| Compound | Symmetry | Theory | Enthalpy of formation [eV per atom] |
|---|---|---|---|
| SeO2Br2 | P4/mmm, No. 123 | DFT (r2SCAN) | 0.0 |